Simulation summary

DD-r2SCAN predicts that F on O's site next to a vacancy of O in monoclinic HfO2 (space group P21/c) (on the O site with 4 Hf neighbours at a mean 2.20 Å and the O site with 3 Hf neighbours at a mean 2.08 Å, net spin 1 μB at charge 0 and 0 μB at charge -1) (remark: such values missed their lab check) has an E_rel (q = 0, from the q = -1 geometry) of 0.75 eV, a Huang–Rhys factor in charge state 0, starting from the geometry of charge state -1 of 20, an effective harmonic phonon energy of the q = 0 potential energy curve in the 0/-1 configuration coordinate diagram of 28 meV, an E_rel (q = -1, from the q = 0 geometry) of 0.66 eV, a Huang–Rhys factor in charge state -1, starting from the geometry of charge state 0 of 17 and an effective harmonic phonon energy of the q = -1 potential energy curve in the 0/-1 configuration coordinate diagram of 28 meV.
HISS gives Pd on Si's site in alpha-quartz SiO2 (space group P3221) (net spin 1 μB at charge -1 and 0 μB at charge -2, in a metastable form at charge -1) (remark: a lower state was found; such values missed their lab check) an E_rel (q = -1, from the q = -2 geometry) of 1.24 eV, a Huang–Rhys factor in charge state -1, starting from the geometry of charge state -2 of 48, an effective harmonic phonon energy of the q = -1 potential energy curve in the -1/-2 configuration coordinate diagram of 20 meV, an E_rel (q = -2, from the q = -1 geometry) of 1.27 eV, a Huang–Rhys factor in charge state -2, starting from the geometry of charge state -1 of 39 and an effective harmonic phonon energy of the q = -2 potential energy curve in the -1/-2 configuration coordinate diagram of 26 meV.
HSE gives an iridium-on-gallium substitution (IrGa) in wurtzite gallium nitride (space group P63mc) (net spin 0 μB at charge +2 and 1 μB at charge +1) (remark: such values missed their lab check) an E_rel (q = +2, from the q = +1 geometry) of 0.62 eV, a Huang–Rhys factor in charge state +2, starting from the geometry of charge state +1 of 14, an effective harmonic phonon energy of the q = +2 potential energy curve in the +2/+1 configuration coordinate diagram of 39 meV, an E_rel (q = +1, from the q = +2 geometry) of 0.65 eV, a Huang–Rhys factor in charge state +1, starting from the geometry of charge state +2 of 14 and an effective harmonic phonon energy of the q = +1 potential energy curve in the +2/+1 configuration coordinate diagram of 40 meV.
HSE gives a selenium-on-carbon substitution (SeC) in 4H-silicon carbide (on the hexagonal site of C, net spin 0 μB at charge +2 and 1 μB at charge +1) (remark: from an extrapolated curve; such values missed their lab check) an E_rel (q = +1, from the q = +2 geometry) of 0.39 eV and a Huang–Rhys factor in charge state +1, starting from the geometry of charge state +2 of 8.8.
DD-r2SCAN predicts that an antimony-on-silicon substitution (SbSi) in beta-silicon nitride (space group P63/m) (net spin 1 μB at charge -2 and 0 μB at charge -3) (remark: it has rearranged away from the named sites; such values missed their lab check) has an E_rel (q = -2, from the q = -3 geometry) of 1.60 eV and an E_rel (q = -3, from the q = -2 geometry) of 1.20 eV.
HISS gives the rhodium interstitial (Rh_i) in c-silicon (net spin 2 μB at charge +1 and 1 μB at charge 0) (remark: such values missed their lab check) an E_rel (q = +1, from the q = 0 geometry) of 0.09 eV, a Huang–Rhys factor in charge state +1, starting from the geometry of charge state 0 of 5.3, an effective harmonic phonon energy of the q = +1 potential energy curve in the +1/0 configuration coordinate diagram of 16 meV, an E_rel (q = 0, from the q = +1 geometry) of 0.03 eV, a Huang–Rhys factor in charge state 0, starting from the geometry of charge state +1 of 3.1 and an effective harmonic phonon energy of the q = 0 potential energy curve in the +1/0 configuration coordinate diagram of 11 meV.
HSE predicts that an antimony-on-gallium substitution (SbGa) in InGaZnO4 (IGZO) (space group P2/m) (with its cations ordered, net spin 0 μB at charge +2 and 1 μB at charge +1) (remark: one charge is never the lowest (negative U); such values missed their lab check) has an E_rel (q = +2, from the q = +1 geometry) of 1.32 eV, a Huang–Rhys factor in charge state +2, starting from the geometry of charge state +1 of 39, an effective harmonic phonon energy of the q = +2 potential energy curve in the +2/+1 configuration coordinate diagram of 30 meV, an effective harmonic phonon energy of the q = +1 potential energy curve in the +2/+1 configuration coordinate diagram of 25 meV and an emission FWHM at 0 K for hole capture in charge state +1 of 0.54 eV.